First-principles data

| formula | space group | system | functional | remark | defect formation enthalpy ΔH_f [eV] |
|---|---|---|---|---|---|
| Cu6GaSn | P-6m2 | neutral Ga-on-Cu antisite (site 1 of 2), 24-atom cell, from the pure elements | vdW-DF-cx | doubtful: it includes the strain energy of another functional's geometry | 0.18 |
| Si2CGe | P3m1 | neutral point defect v_{Ge}, pure-element reservoirs, 36-atom supercell | PET-OMat-S (machine-learned potential) | - | -0.94 |
| SnOS | P2_13 | neutral point defect v_{S}, pure-element reservoirs, 24-atom supercell | vdW-DF2 | doubtful: it includes the strain energy of another functional's geometry | 0.44 |
| MgCdTe2 | R3m | neutral point defect Cd_{Te} (next to 3 Cd and 1 Mg), in-plane biaxial strain of -2%, (0001) orientation (pseudocubic {111}), 28-atom simulation cell, elemental phases as reference | DFT-PBEsol | - | 3.24 |
| Sn3Ge3N8 | P-6 | neutral point defect v_{N} (next to 2 Ge and 1 Sn), pure-element reservoirs, 28-atom supercell | TPSS | - | 1.37 |
| W2S3Te | P3m1 | neutral point defect v_{S} (site 3 of 3), pure-element reservoirs, 24-atom supercell | PBE+D3(BJ) | - | 3.86 |
| NdLaTe6 | - | neutral point defect v_{Nd} in a sheet, pure-element reservoirs, 32-atom supercell | DFT-PBEsol | doubtful | 6.12 |
| Li16Nb2N8O | R-3 | neutral F interstitial, 27-atom cell, from the pure elements | DFT-PBEsol | doubtful: it includes the strain energy of another functional's geometry | -2.22 |